PBE gives ordered Ga0.5Al0.5As0.5P0.5 (I212121, no. 24) a ΔE_mix vs. P-4m2 GaAlP2 and P-4m2 GaAlAs2 of 4.064 meV/atom.